Calculated properties

hexagonal close-packed Ru by r²SCAN -> density of states within about 0.2 eV of the Fermi level 0.785 states/eV per atom, shear modulus (Hill average) 207.4 GPa, Young's modulus (Hill average) 517.2 GPa, energy relative to the fcc structure -118.9 meV/atom, Poisson's ratio (Hill average) 0.247, longitudinal speed of sound in a polycrystal 7.057 km/s [experiment: shear modulus 176 GPa, Young's modulus 430 GPa, Poisson's ratio 0.25 (hcp), longitudinal speed of sound 6.534 km/s (298 K)]